First-principles data

compound & symmetry & theory & remark & formation energy referenced to the C2/m phases of Sn$_{2}$S$_{3}$Se and Sn$_{2}$S$_{3}$Te [meV/atom] \\
\hline
monoclinic Sn$_{4}$S$_{6}$TeSe & #8 & PET-OMAD-S (machine-learned potential) & doubtful: it includes the strain energy of another functional's geometry & 0.736 \\